Simulation summary

PBEsol+DMFT run on Co₅Ru₃ in Cmm2, neutral cobalt vacancy (next to 6 Co and 6 Ru), 32-atom cell finished: max. long-lived d moment (PM state) = 0.716 μB, instantaneous d-shell moment (maximum over sites) = 1.632 μB
PBEsol+DMFT run on AlB2-type vanadium diboride in P6/mmm finished: max. long-lived d moment (PM state) = 0.155 μB, instantaneous d-shell moment (maximum over sites) = 1.763 μB
PBEsol+DMFT run on MnAl in P4/mmm, Ni substituting for Mn, 12.5% Ni finished: max. long-lived d moment (PM state) = 2.524 μB, instantaneous d-shell moment (maximum over sites) = 2.906 μB
PBEsol+DMFT run on TiV2Se6 in C2/m, sheet, 2 layers finished: max. long-lived d moment (PM state) = 0.841 μB, instantaneous d-shell moment (maximum over sites) = 1.981 μB, m*/m_band = 1.774
PBEsol+DMFT run on Ni3Cu in C2/m, (010) surface, 3.7 Å film finished: max. long-lived d moment (PM state) = 0.663 μB, instantaneous d-shell moment (maximum over sites) = 1.026 μB, m*/m_band = 3.951
PBEsol+DMFT run on In₃Au₁₂Cr in P4/mmm finished: max. long-lived d moment (PM state) = 4.504 μB, instantaneous d-shell moment (maximum over sites) = 4.562 μB
PBEsol+DMFT run on Al₃Fe₈Nb in P3m1 finished: max. long-lived d moment (PM state) = 1.171 μB, instantaneous d-shell moment (maximum over sites) = 2.077 μB
PBEsol+DMFT run on ScFeC2 in P4/nmm finished: max. long-lived d moment (PM state) = 0.522 μB, instantaneous d-shell moment (maximum over sites) = 1.790 μB
PBEsol+DMFT run on W₃NbS₆Te₂ in P3m1 finished: max. long-lived d moment (PM state) = 0.208 μB, instantaneous d-shell moment (maximum over sites) = 1.690 μB
PBEsol+DMFT run on RhPt4Al5 in P4/m, neutral Al vacancy (8-fold site), 30-atom cell finished: max. long-lived d moment (PM state) = 0.087 μB, instantaneous d-shell moment (maximum over sites) = 1.122 μB
PBEsol+DMFT run on Co₆Fe₅Si in Immm finished: max. long-lived d moment (PM state) = 2.393 μB, instantaneous d-shell moment (maximum over sites) = 2.656 μB
PBEsol+DMFT run on Nb₅ZrN₆ in R32 finished: max. long-lived d moment (PM state) = 0.088 μB, instantaneous d-shell moment (maximum over sites) = 1.572 μB